Simulation summary

Q: What does r2SCAN give for P substituting for Sb (5-fold site) in LaCu2Sb2 (space group Cmme) (1 in 12)?
A: The ΔE_sub is -0.50 eV.

Q: What does LDA give for Mg incorporated on the Al sublattice (next to 4 N) in hexagonal Al3 As1 N2 (space group P63mc, #186) (sublattice concentration 1/24) (remark: doubtful: it includes the strain energy of another functional's geometry)?
A: The ΔE_sub is -0.61 eV.

Task: estimate the HSE06 result for In incorporated on the Ga sublattice in tetragonal Cl1 Ga4 La3 (space group I4/mcm, #140) (sublattice concentration 1/16).
Answer: ΔE_sub 0.34 eV

Q: What does r2SCAN give for Zr incorporated on the In sublattice in rocksalt indium arsenide (space group Fm-3m, #225) (sublattice concentration 1/16) (remark: doubtful)?
A: The ΔE_sub is -1.89 eV.

Task: estimate the PBEsol result for Zn incorporated on the Ni sublattice in cubic Ir7 Ni1 (space group Fm-3m, #225) (sublattice concentration 1/4).
Answer: ΔE_sub -0.41 eV

Task: estimate the r2SCAN result for As incorporated on the P sublattice (site 2 of 2) in monoclinic ordered Ga0.6Al0.4P0.6Sb0.4 (space group Cm, #8) (sublattice concentration 1/9).
Answer: ΔE_sub 0.10 eV

Q: What does MS1 give for Zn substituting for Mn (site 2 of 2) in Rb2Mn3O4 (space group P-1) (1 in 12) (remark: not the ground state; doubtful: it includes the strain energy of another functional's geometry)?
A: The ΔE_sub is 0.30 eV.

Q: What does PET-OMAD-S (machine-learned potential) give for Te incorporated on the Se sublattice in rhombohedral ordered PbCdS1.5Se0.5 (space group R-3m, #166) (sublattice concentration 1/4)?
A: The ΔE_sub is 0.61 eV.

Task: estimate the r2SCAN result for Zn substituting for Ga (site 2 of 2) in InGa4As2Sb3 (space group F222) (1 in 12).
Answer: ΔE_sub 0.49 eV

Q: What does HSE06 give for Li incorporated on the Cu sublattice in orthorhombic Al4 Cu1 Rh3 (space group Pmmm, #47) (sublattice concentration 1/4)?
A: The ΔE_sub is -0.07 eV.

Q: What does rev-vdW-DF2 give for Re incorporated on the W sublattice in tetragonal Al5 Nb1 Ti1 W1 (space group P4/mmm, #123) (sublattice concentration 1/4) (remark: doubtful: it includes the strain energy of another functional's geometry)?
A: The ΔE_sub is 0.10 eV.

Task: estimate the r2SCAN result for V substituting for Mo in MoAl5 (space group P6322) (1 in 6).
Answer: ΔE_sub 0.49 eV